According to SevenNet-0 (machine-learned potential), NbFeAs (space group P-62m) (remark: not the ground state) has a cell volume per atom of 14.3 Å3/atom.
At the DFT (PBEsol) level, ordered Si0.5Sn0.5 (space group I-4) ((001) plane strained biaxially by +0.8%) (remark: doubtful) shows a m_e* of 0.12 m₀.